Calculated properties

r²SCAN+D3(BJ) run on BiSbTe3 (R3m, #160), free-standing 2D crystal, 2-layer finished: cleavage energy = 0.33 J/m2
PET-MAD-S 1.6+D3(BJ) (machine-learned potential) run on 2H-SnS2, free-standing 2D crystal, 4-layer finished: cleavage energy = 0.31 J/m2
MACE-MPA-0+D3(BJ) (machine-learned potential) run on tetragonal LaOBiS2, free-standing 2D crystal, 1-layer-thick film finished: cleavage energy = 0.80 J/m2
r²SCAN+D3(BJ) run on 3R-WS2 (R3m), sheet, 5 layers finished: cleavage energy = 0.48 J/m2
LDA (VWN) run on rhombohedral graphite (C), free-standing 2D crystal, 2-layer (remark: doubtful: it includes the strain energy of another functional's geometry) finished: cleavage energy = 0.16 J/m2
PET-OMAD-S+D3(BJ) (machine-learned potential) run on YCl3 (C2/m, #12), free-standing 2D crystal, 2-layer finished: cleavage energy = 0.24 J/m2
PBE+D3(BJ) run on LaYGeI2 (R3m, #160), free-standing 2D crystal, 2-layer finished: cleavage energy = 0.26 J/m2
CHGNet 0.3.0+D3(BJ) (machine-learned potential) run on HfSSe (P3m1, #156), free-standing 2D crystal, 3-layer finished: cleavage energy = 0.46 J/m2
LDA run on InGa5Te6 (Cm, #8), free-standing 2D crystal, 2-layer finished: cleavage energy = 0.16 J/m2
PET-OMAD-S+D3(BJ) (machine-learned potential) run on ordered In0.5Ga0.5Se (R3m, #160), free-standing 2D crystal, 2-layer finished: cleavage energy = 0.50 J/m2
LDA run on ordered GeS0.5Se0.5 (P21/m, #11), free-standing 2D crystal, 1-layer-thick film finished: cleavage energy = 0.52 J/m2
PET-OMAD-S+D3(BJ) (machine-learned potential) run on Sb2S3 (R-3m), sheet, 1 layer finished: cleavage energy = 0.57 J/m2
PBE+D3(BJ) run on AlScO3 (P3m1), sheet, 2 layers finished: cleavage energy = 1.45 J/m2
PET-MAD-S 1.6+D3(BJ) (machine-learned potential) run on AlNbAs2Br2 (Pm, #6), free-standing 2D crystal, 2-layer finished: cleavage energy = 0.39 J/m2
rev-vdW-DF2 run on ordered Hf0.75Zr0.25S2 (P2/m, #10), free-standing 2D crystal, 1-layer-thick film finished: cleavage energy = 0.42 J/m2
LDA run on ordered SnS0.5Se0.5 (P21/m, #11), free-standing 2D crystal, 1-layer-thick film finished: cleavage energy = 0.45 J/m2